Simulation summary

NbSiC2 (P63mc) by DFT (PBE) → DOS within ~0.4 eV of EF 0.400 states/eV per atom
Ge₅Sn (I4̄m2, tetragonal) by DFT (PBE) (remark: doubtful) → DOS within ~0.4 eV of EF 0.072 states/eV per atom
B2 CaHg, aluminum-on-mercury substitution (Al_Hg), 1 in 16 by DFT (PBEsol) → DOS within ~0.4 eV of EF 0.592 states/eV per atom
ordered Zr₆CoAl₀.₅In₀.₅Sb (P6̄, hexagonal) by DFT-LDA → DOS within ~0.4 eV of EF 0.970 states/eV per atom
gray antimony (Sb), substitutional silicon atom (Si_Sb), 1 in 32 by DFT (PBEsol) (remark: doubtful) → DOS within ~0.4 eV of EF 0.181 states/eV per atom
Hf₃MoC₄ (R3̄m, rhombohedral), neutral carbon vacancy (V_C) (next to 6 Hf), 32-atom cell by DFT (PBEsol) → DOS within ~0.4 eV of EF 0.255 states/eV per atom
NbPBr (P-6m2), neutral P-on-Nb antisite (next to 6 P), under -0.75% of biaxial strain in the (0001) plane, 24-atom cell by DFT-LDA → DOS within ~0.4 eV of EF 0.526 states/eV per atom
TiTaSi₄ (F222, orthorhombic), neutral tantalum vacancy (V_Ta), 36-atom cell by DFT (PBE) → DOS within ~0.4 eV of EF 0.339 states/eV per atom
BaFeCoAs₂ (I4̄m2, tetragonal), molybdenum-on-iron substitution (Mo_Fe), 1 in 5 by r2SCAN+rVV10 (remark: doubtful: the average over energy may be far from the value at the Fermi level itself, and can even change the other way) → DOS within ~0.4 eV of EF 0.595 states/eV per atom
Hf₃Cu₄Ge₂ (P6̄2m, hexagonal) by LAK → DOS within ~0.4 eV of EF 0.281 states/eV per atom
NbW₂SnS₈ (P6̄m2, hexagonal), neutral tungsten vacancy (V_W), 36-atom cell by r2SCAN+rVV10 → DOS within ~0.4 eV of EF 0.252 states/eV per atom
rhombohedral praseodymium aluminate by DFT (PBE) (remark: doubtful) → DOS within ~0.4 eV of EF 1.019 states/eV per atom, spin polarization near the Fermi level 100 %
ordered TaW₀.₅Mo₀.₅C₂ (Amm2, orthorhombic) by r2SCAN meta-GGA → DOS within ~0.4 eV of EF 0.517 states/eV per atom
Hf₄Sc₂FeSb₂ (Amm2, orthorhombic) by DFT (PBEsol) → DOS within ~0.4 eV of EF 0.858 states/eV per atom, Sc₆FeSb₂–Hf₆FeSb₂ mixing energy (P6̄2m endmembers as reference) 62.92 meV/atom
V3S4 (P63/m) by r2SCAN meta-GGA → DOS within ~0.4 eV of EF 0.510 states/eV per atom
diiridium phosphide (Fm3̄m, cubic), selenium-on-phosphorus substitution (Se_P), 1 in 8 by rVV10 → DOS within ~0.4 eV of EF 0.323 states/eV per atom
B2 RhAl (Pm-3m) by r2SCAN meta-GGA → DOS within ~0.4 eV of EF 0.300 states/eV per atom, GH 110.8 GPa, VRH-averaged elastic modulus E 283.5 GPa, C11 347.0 GPa, C12 148.4 GPa, C44 119.2 GPa
Pd₅InAs (P4/mmm, tetragonal), neutral arsenic self-interstitial (Asᵢ), 28-atom cell by DFT (PBE) → DOS within ~0.4 eV of EF 0.357 states/eV per atom
rock-salt scandium mononitride (Fm3̄m, cubic) by DFT (PBEsol) → DOS within ~0.4 eV of EF 0.039 states/eV per atom
Ti₃Co₃Ge₂Si (P3, trigonal), neutral cobalt antisite on the germanium site (Co_Ge) (next to 3 Co and 6 Ti), 27-atom cell by vdW-DF-cx (remark: doubtful: the average over energy may be far from the value at the Fermi level itself, and can even change the other way) → DOS within ~0.4 eV of EF 0.793 states/eV per atom
Ti4GeSi7 (C2), Ta substituting for Ti (site 2 of 3), 1 in 8 by WC → DOS within ~0.4 eV of EF 0.320 states/eV per atom
WMoSi4 (P21/m), Ge substituting for Si (next to 2 Mo, 5 Si and 3 W), 1 in 16 by revPBE → DOS within ~0.4 eV of EF 0.126 states/eV per atom
Si7C3Ge4 (R3m), neutral Si vacancy (site 4 of 7), 42-atom cell by DFT (PBEsol) → DOS within ~0.4 eV of EF 0.170 states/eV per atom
AgCuAu₂Sn₂ (Cmcm, orthorhombic) by DFT-LDA → DOS within ~0.4 eV of EF 0.343 states/eV per atom
WMo₂C₃ (P6̄m2, hexagonal), niobium-on-molybdenum substitution (Nb_Mo), 25% Nb by DFT (PBEsol) → DOS within ~0.4 eV of EF 0.294 states/eV per atom
Ag3Sb (Pmm2), Mg substituting for Ag (site 3 of 3), 16.7% Mg by DFT (PBEsol) → DOS within ~0.4 eV of EF 0.288 states/eV per atom
B2 MnZn (Pm3̄m, cubic) by optB86b-vdW → DOS within ~0.4 eV of EF 0.657 states/eV per atom, largest atomic spin magnetic moment 3.288 Bohr magnetons; vs observed: Mn0.50Zn0.50 (alloy, β1, CsCl type, Pm-3m): ordered moment = 3.4 μB (for Mn, canted, total Mn moment, neutron diffraction)
gold (R3̄m, rhombohedral) by revPBE → DOS within ~0.4 eV of EF 0.286 states/eV per atom
Sn2Ge2S4Te3Se, sheet by revPBE+D3 → DOS within ~0.4 eV of EF 0.407 states/eV per atom
WNbS₃Te (P3m1, trigonal), neutral tellurium vacancy (V_Te), 24-atom cell by DFT-LDA (remark: doubtful) → DOS within ~0.4 eV of EF 0.336 states/eV per atom
BaMg₄Si₃ (P4/mmm, tetragonal) by DFT (PBE) → DOS within ~0.4 eV of EF 0.172 states/eV per atom
W4Ni3 (Fmm2), Mn substituting for W (site 4 of 4), 12.5% Mn by DFT (PBE) → DOS within ~0.4 eV of EF 0.889 states/eV per atom, spin polarization near the Fermi level 3.80 %, M_tot per cell 1.851 Bohr magnetons, largest atomic spin magnetic moment 2.016 Bohr magnetons